{"compound": "Mg2ZnS3", "space_group": "P-3m1", "system": "(11-20) surface, 3.6 Å film", "method": "DFT-PBEsol", "avg. NN distance rNN [Å]": 2.308, "film thickness measured between the outermost atomic centers [Å]": 2.160, "shortest nearest-neighbor distance [Å]": 2.227}
{"compound": "orthorhombic Ti2NbN3", "space_group": "Immm", "system": "(001) facet, slab thickness = 18.2 Å", "method": "DFT-PBEsol", "avg. NN distance rNN [Å]": 2.086, "film thickness measured between the outermost atomic centers [Å]": 16.67, "shortest nearest-neighbor distance [Å]": 1.987}
{"compound": "TlGeF3", "space_group": "P21/m", "system": "sheet, 1 layer", "method": "rev-vdW-DF2", "avg. NN distance rNN [Å]": 2.066, "out-of-plane distance between the outermost atoms [Å]": 5.201, "unit-cell parameter a [Å]": 4.798, "unit cell dimension b [Å]": 5.869}
{"compound": "alpha-MnTe", "space_group": "P6_3/mmc", "system": "(10-10) facet, slab thickness = 14.6 Å", "method": "DFT-PBE", "remark": "not the ground state", "avg. NN distance rNN [Å]": 2.816, "film thickness measured between the outermost atomic centers [Å]": 13.50, "shortest nearest-neighbor distance [Å]": 2.743}
{"compound": "alpha-quartz SiO2", "space_group": "P3_221", "system": "(0001) facet, slab thickness = 16.3 Å", "method": "DFT-PBEsol", "avg. NN distance rNN [Å]": 1.604, "film thickness measured between the outermost atomic centers [Å]": 15.43, "shortest nearest-neighbor distance [Å]": 1.519}
{"compound": "TiAl2", "space_group": "Cmmm", "system": "(100) surface, 3.9 Å film", "method": "DFT-PBEsol", "avg. NN distance rNN [Å]": 2.753, "film thickness measured between the outermost atomic centers [Å]": 2.128, "shortest nearest-neighbor distance [Å]": 2.715}
{"compound": "chalcopyrite AgGaS2", "space_group": "I-42d", "system": "(110) surface, 4.1 Å film", "method": "DFT-PBE", "avg. NN distance rNN [Å]": 2.286, "film thickness measured between the outermost atomic centers [Å]": 3.134, "shortest nearest-neighbor distance [Å]": 2.221}
{"compound": "half-Heusler TiFeSb", "system": "(110) facet, slab thickness = 6.2 Å", "method": "DFT-PBEsol", "avg. NN distance rNN [Å]": 2.437, "film thickness measured between the outermost atomic centers [Å]": 4.287, "shortest nearest-neighbor distance [Å]": 2.345}
{"compound": "Hf3CN2", "space_group": "P-3m1", "system": "(10-10) surface, 5.6 Å film", "method": "DFT-PBE", "avg. NN distance rNN [Å]": 2.075, "film thickness measured between the outermost atomic centers [Å]": 4.212, "shortest nearest-neighbor distance [Å]": 2.026}
{"compound": "WC-type NbN", "system": "(11-20) facet, slab thickness = 8.9 Å", "method": "DFT-PBE", "avg. NN distance rNN [Å]": 2.155, "film thickness measured between the outermost atomic centers [Å]": 7.205, "shortest nearest-neighbor distance [Å]": 2.053}
{"compound": "Cu2O", "space_group": "Pn-3m", "system": "(111) surface, 7.3 Å film", "method": "DFT-r2SCAN", "avg. NN distance rNN [Å]": 1.837, "shortest nearest-neighbor distance [Å]": 1.819}
{"compound": "monoclinic RbK5Cl6", "space_group": "C2/m", "system": "(010) facet, slab thickness = 20.0 Å", "method": "DFT-PBEsol", "avg. NN distance rNN [Å]": 3.080, "film thickness measured between the outermost atomic centers [Å]": 17.84, "shortest nearest-neighbor distance [Å]": 3.039}
{"compound": "monoclinic CoNiSi4", "space_group": "C2/m", "system": "(001) facet, slab thickness = 6.4 Å", "method": "DFT (LDA)", "avg. NN distance rNN [Å]": 2.268, "film thickness measured between the outermost atomic centers [Å]": 5.335, "shortest nearest-neighbor distance [Å]": 2.234}
{"compound": "monoclinic CaCdCl4", "space_group": "C2/m", "system": "2D slab, 1 monolayer", "method": "PBE+D3(BJ)", "avg. NN distance rNN [Å]": 2.679, "out-of-plane distance between the outermost atoms [Å]": 2.918, "unit-cell parameter a [Å]": 3.963, "unit cell dimension b [Å]": 6.816}
{"compound": "FeAs2", "space_group": "Pnnm", "system": "(100) surface, 5.2 Å film", "method": "DFT-r2SCAN", "avg. NN distance rNN [Å]": 2.348, "film thickness measured between the outermost atomic centers [Å]": 3.068, "shortest nearest-neighbor distance [Å]": 2.348}
{"compound": "CdI2-type CoO2", "system": "2D slab, 1 monolayer", "method": "r²SCAN+D3(BJ)", "avg. NN distance rNN [Å]": 1.857, "out-of-plane distance between the outermost atoms [Å]": 1.873, "unit-cell parameter a [Å]": 2.777}